Computed values

interstitial O in a stack of amorphous HfO2 and amorphous SiO2 between TiN(001) electrodes with 1.7 more O per nm², 9.4 Å from the electrode's outer plane at interface 1 (with the amorphous HfO2) and 2.8 Å from the boundary between the oxides, in the amorphous HfO2, 8.6×10¹³ per cm²
functional: LAK
remark: one site in one model; includes another atom's leaving its site; includes a wider rearrangement of the stack; only one void was searched; not checked against measurements
formation energy at the metal gate Fermi level, chemical potential from O2 molecules: -6.53 eV

extra C atom at an interstitial site in an m-HfO2(010) stack between TiN(001) electrodes, O-enriched by 3.7 per nm², in the outermost electrode plane at interface 1, 9.4×10¹³ cm⁻²
functional: r2SCAN
remark: one site in one model; not checked against measurements
formation energy at the electrode's Fermi level (against graphite): 1.99 eV